{"compound": "HgZn3SeTe3", "space_group": "R3m, rhombohedral", "method": "Stillinger-Weber (force field)", "shear modulus (Hill average) [GPa]": 20.18, "Young's modulus (Hill average) [GPa]": 53.88, "elastic constant C11 [GPa]": 78.16, "elastic constant C12 [GPa]": 39.88, "elastic constant C13 [GPa]": 40.19, "elastic constant C33 [GPa]": 93.60}
{"compound": "Sc2Zn4AlGa3", "space_group": "C222, orthorhombic", "method": "PET-OMat-S (machine-learned potential)", "shear modulus (Hill average) [GPa]": 31.67, "Young's modulus (Hill average) [GPa]": 83.65, "Poisson's ratio (Hill average)": 0.321, "longitudinal speed of sound in a polycrystal [km/s]": 4.639, "transverse speed of sound in a polycrystal [km/s]": 2.383, "elastic Debye temperature [K]": 306.1}
{"compound": "Ca2CdSnN", "space_group": "P4/mmm, tetragonal", "method": "MACE-MPA-0 (machine-learned potential)", "shear modulus (Hill average) [GPa]": 28.51, "Young's modulus (Hill average) [GPa]": 72.83, "elastic constant C11 [GPa]": 84.44, "elastic constant C12 [GPa]": 22.44, "elastic constant C13 [GPa]": 50.00, "elastic constant C33 [GPa]": 88.24}
{"compound": "NiZnAl", "space_group": "Imma", "method": "PET-OMat-S (machine-learned potential)", "shear modulus (Hill average) [GPa]": 63.89, "Young's modulus (Hill average) [GPa]": 160.5, "Poisson's ratio (Hill average)": 0.256, "longitudinal speed of sound in a polycrystal [km/s]": 5.929, "transverse speed of sound in a polycrystal [km/s]": 3.395, "elastic Debye temperature [K]": 454.5}
{"compound": "ZrAu2Ga", "space_group": "Fm-3m, cubic", "method": "PET-OMat-S (machine-learned potential)", "shear modulus (Hill average) [GPa]": 11.32, "Young's modulus (Hill average) [GPa]": 32.96, "elastic constant C11 [GPa]": 128.4, "elastic constant C12 [GPa]": 123.0, "elastic constant C44 [GPa]": 26.20, "Poisson's ratio (Hill average)": 0.456}
{"compound": "Ga6PN3Sb2", "space_group": "Cm, monoclinic", "method": "SevenNet-0 (machine-learned potential)", "shear modulus (Hill average) [GPa]": 12.76, "Young's modulus (Hill average) [GPa]": 34.60, "highest zone-centre vibration of the computed cell [cm⁻¹]": 437.3, "Poisson's ratio (Hill average)": 0.355, "longitudinal speed of sound in a polycrystal [km/s]": 3.379, "transverse speed of sound in a polycrystal [km/s]": 1.601}
{"compound": "CaPr2S3", "space_group": "P-3m1, trigonal", "method": "PET-OMat-S (machine-learned potential)", "shear modulus (Hill average) [GPa]": 35.14, "Young's modulus (Hill average) [GPa]": 90.15, "elastic constant C11 [GPa]": 110.3, "elastic constant C12 [GPa]": 41.63, "elastic constant C13 [GPa]": 54.03, "elastic constant C33 [GPa]": 102.8}
{"compound": "Fe5Si", "space_group": "Cmmm, orthorhombic", "method": "PET-OMat-S (machine-learned potential)", "shear modulus (Hill average) [GPa]": 76.36, "Young's modulus (Hill average) [GPa]": 195.2, "Poisson's ratio (Hill average)": 0.278, "longitudinal speed of sound in a polycrystal [km/s]": 5.702, "transverse speed of sound in a polycrystal [km/s]": 3.161, "elastic Debye temperature [K]": 469.6}
{"compound": "MoNb2N3", "space_group": "Cm, monoclinic", "method": "PET-OMAD-S (machine-learned potential)", "shear modulus (Hill average) [GPa]": 180.3, "Young's modulus (Hill average) [GPa]": 453.4, "Poisson's ratio (Hill average)": 0.257, "longitudinal speed of sound in a polycrystal [km/s]": 8.000, "transverse speed of sound in a polycrystal [km/s]": 4.574, "elastic Debye temperature [K]": 693.3}
{"compound": "Li2CdGeS2Se2", "space_group": "C2", "method": "DFT (PBEsol)", "shear modulus (Hill average) [GPa]": 15.84, "Young's modulus (Hill average) [GPa]": 42.02, "Poisson's ratio (Hill average)": 0.326, "longitudinal speed of sound in a polycrystal [km/s]": 3.956, "transverse speed of sound in a polycrystal [km/s]": 2.010}
{"compound": "PtNi2Ge4", "space_group": "R-3m, rhombohedral", "method": "MACE-MPA-0 (machine-learned potential)", "shear modulus (Hill average) [GPa]": 41.45, "Young's modulus (Hill average) [GPa]": 111.8, "elastic constant C11 [GPa]": 154.6, "elastic constant C12 [GPa]": 106.8, "elastic constant C13 [GPa]": 85.98, "elastic constant C33 [GPa]": 257.5}
{"compound": "Na2TlBiIBr5", "space_group": "P1, triclinic", "method": "PET-OMat-S (machine-learned potential)", "shear modulus (Hill average) [GPa]": 4.70, "Young's modulus (Hill average) [GPa]": 12.66, "highest zone-centre vibration of the computed cell [cm⁻¹]": 147.4, "energy of mixing from Na2TlBiI6 and Na2TlBiBr6 in the R3 structure [meV/atom]": 5.425, "Poisson's ratio (Hill average)": 0.347, "longitudinal speed of sound in a polycrystal [km/s]": 2.130}
{"compound": "HgSnAs2", "space_group": "I-42d, tetragonal", "method": "PET-OMat-S (machine-learned potential)", "shear modulus (Hill average) [GPa]": 18.89, "Young's modulus (Hill average) [GPa]": 49.82, "elastic constant C11 [GPa]": 60.34, "elastic constant C12 [GPa]": 37.87, "elastic constant C13 [GPa]": 38.38, "elastic constant C33 [GPa]": 61.52}
{"compound": "Tl3VSe3S", "space_group": "R3m, rhombohedral", "method": "PET-OMat-S (machine-learned potential)", "shear modulus (Hill average) [GPa]": 6.76, "Young's modulus (Hill average) [GPa]": 18.30, "highest zone-centre vibration of the computed cell [cm⁻¹]": 459.1, "energy of mixing from Tl3VS4 and Tl3VSe4 in the I-43m structure [meV/atom]": -2.600, "Poisson's ratio (Hill average)": 0.354, "longitudinal speed of sound in a polycrystal [km/s]": 2.163}
{"compound": "Ba4Cu2AsP", "space_group": "P2/m", "method": "DFT (PBEsol)", "shear modulus (Hill average) [GPa]": 12.18, "Young's modulus (Hill average) [GPa]": 31.03, "Poisson's ratio (Hill average)": 0.274, "longitudinal speed of sound in a polycrystal [km/s]": 2.914, "transverse speed of sound in a polycrystal [km/s]": 1.625}
{"compound": "Ga9NAs8", "space_group": "P31m", "method": "DFT (PBEsol)", "shear modulus (Hill average) [GPa]": 43.41, "Young's modulus (Hill average) [GPa]": 109.1, "elastic constant C11 [GPa]": 139.7, "elastic constant C12 [GPa]": 46.22, "elastic constant C13 [GPa]": 37.53, "elastic constant C33 [GPa]": 151.7}
{"compound": "Ba2TaNbO6", "space_group": "Fm-3m, cubic", "method": "PET-OMAD-S (machine-learned potential)", "shear modulus (Hill average) [GPa]": 92.99, "Young's modulus (Hill average) [GPa]": 238.6, "highest zone-centre vibration of the computed cell [cm⁻¹]": 743.7, "energy of mixing from BaNbO3 and BaTaO3 in the Pm-3m structure [meV/atom]": -6.911, "Poisson's ratio (Hill average)": 0.283, "longitudinal speed of sound in a polycrystal [km/s]": 6.242}
{"compound": "Ta3Pt", "space_group": "Pm-3n, cubic", "method": "EAM (force field)", "shear modulus (Hill average) [GPa]": 51.15, "Young's modulus (Hill average) [GPa]": 140.0, "elastic constant C11 [GPa]": 301.0, "elastic constant C12 [GPa]": 115.0, "elastic constant C44 [GPa]": 33.49, "highest zone-centre vibration of the computed cell [cm⁻¹]": 213.5}
{"compound": "Au4CuSi", "space_group": "P4/mmm", "method": "PET-OMat-S (machine-learned potential)", "shear modulus (Hill average) [GPa]": 8.17, "Young's modulus (Hill average) [GPa]": 23.89, "elastic constant C11 [GPa]": 128.5, "elastic constant C12 [GPa]": 80.00, "elastic constant C13 [GPa]": 104.8, "elastic constant C33 [GPa]": 109.0}
{"compound": "CaTlO6Cl", "space_group": "P312, trigonal", "method": "GAM", "shear modulus (Hill average) [GPa]": 29.87, "Young's modulus (Hill average) [GPa]": 79.99, "elastic constant C11 [GPa]": 173.2, "elastic constant C12 [GPa]": 113.5, "elastic constant C13 [GPa]": 31.79}
{"compound": "ZrAuAl2", "space_group": "P4/mmm", "method": "PET-OMAD-S (machine-learned potential)", "shear modulus (Hill average) [GPa]": 60.53, "Young's modulus (Hill average) [GPa]": 155.2, "elastic constant C11 [GPa]": 182.8, "elastic constant C12 [GPa]": 97.51, "elastic constant C13 [GPa]": 84.69, "elastic constant C33 [GPa]": 171.9}
{"compound": "rhombohedral BiAlO3", "space_group": "R3c, rhombohedral", "method": "r2SCAN meta-GGA", "shear modulus (Hill average) [GPa]": 77.61, "Young's modulus (Hill average) [GPa]": 196.4, "elastic constant C11 [GPa]": 318.3, "elastic constant C12 [GPa]": 115.8, "elastic constant C13 [GPa]": 41.99}
{"compound": "AgCuCdGeS4", "space_group": "I-4", "method": "PET-MAD-S 1.6 (machine-learned potential)", "shear modulus (Hill average) [GPa]": 19.27, "Young's modulus (Hill average) [GPa]": 52.53, "elastic constant C11 [GPa]": 81.72, "elastic constant C12 [GPa]": 59.46, "elastic constant C13 [GPa]": 55.42, "elastic constant C33 [GPa]": 73.83}
{"compound": "RbGaGeCl6", "space_group": "P312, trigonal", "method": "DFT (PBEsol)", "shear modulus (Hill average) [GPa]": 4.99, "Young's modulus (Hill average) [GPa]": 13.61, "elastic constant C11 [GPa]": 29.76, "elastic constant C12 [GPa]": 21.18, "elastic constant C13 [GPa]": 11.23, "elastic constant C33 [GPa]": 16.52}
{"compound": "Cd4SeSPo2", "space_group": "I-4", "method": "DFT (PBEsol)", "shear modulus (Hill average) [GPa]": 13.08, "Young's modulus (Hill average) [GPa]": 35.76, "highest zone-centre vibration of the computed cell [cm⁻¹]": 255.5, "energy of mixing from Cd2SPo and Cd2SePo in the I-42d structure [meV/atom]": 0.516, "Poisson's ratio (Hill average)": 0.367, "longitudinal speed of sound in a polycrystal [km/s]": 3.103}
{"compound": "Li2ScBO4", "space_group": "I-4, tetragonal", "method": "SevenNet-0 (machine-learned potential)", "shear modulus (Hill average) [GPa]": 37.92, "Young's modulus (Hill average) [GPa]": 99.96, "elastic constant C11 [GPa]": 152.2, "elastic constant C12 [GPa]": 55.29, "elastic constant C13 [GPa]": 77.90, "elastic constant C33 [GPa]": 104.2}
{"compound": "NaAlPb2O6", "space_group": "R3, rhombohedral", "method": "DFT (PBEsol)", "shear modulus (Hill average) [GPa]": 60.59, "Young's modulus (Hill average) [GPa]": 154.3, "elastic constant C11 [GPa]": 212.8, "elastic constant C12 [GPa]": 96.05, "elastic constant C13 [GPa]": 61.63, "elastic constant C33 [GPa]": 171.2}
{"compound": "HgCdZn2Se4", "space_group": "Pmm2", "method": "DFT (PBEsol)", "shear modulus (Hill average) [GPa]": 20.16, "Young's modulus (Hill average) [GPa]": 54.17, "Poisson's ratio (Hill average)": 0.344, "longitudinal speed of sound in a polycrystal [km/s]": 3.684, "transverse speed of sound in a polycrystal [km/s]": 1.797}
{"compound": "SnGe8C", "space_group": "R3m, rhombohedral", "method": "PET-OMAD-S (machine-learned potential)", "shear modulus (Hill average) [GPa]": 31.69, "Young's modulus (Hill average) [GPa]": 82.12, "elastic constant C11 [GPa]": 107.4, "elastic constant C12 [GPa]": 44.10, "elastic constant C13 [GPa]": 40.86, "elastic constant C33 [GPa]": 139.9}
{"compound": "gallium vanadate (GaVO4)", "space_group": "Fd-3m, cubic", "method": "PET-MAD-S 1.6 (machine-learned potential)", "shear modulus (Hill average) [GPa]": 54.38, "Young's modulus (Hill average) [GPa]": 149.3, "elastic constant C11 [GPa]": 303.1, "elastic constant C12 [GPa]": 102.8, "elastic constant C13 [GPa]": 181.6, "elastic constant C33 [GPa]": 224.2}
{"compound": "Sr3CaO4", "space_group": "Cmmm", "method": "DFT (PBEsol)", "shear modulus (Hill average) [GPa]": 62.57, "Young's modulus (Hill average) [GPa]": 154.8, "Poisson's ratio (Hill average)": 0.237, "longitudinal speed of sound in a polycrystal [km/s]": 6.173, "transverse speed of sound in a polycrystal [km/s]": 3.625}
{"compound": "Zr4Te3Se", "space_group": "C2, monoclinic", "method": "PET-OMat-S (machine-learned potential)", "shear modulus (Hill average) [GPa]": 59.75, "Young's modulus (Hill average) [GPa]": 150.3, "Poisson's ratio (Hill average)": 0.258, "longitudinal speed of sound in a polycrystal [km/s]": 4.990, "transverse speed of sound in a polycrystal [km/s]": 2.851, "elastic Debye temperature [K]": 330.0}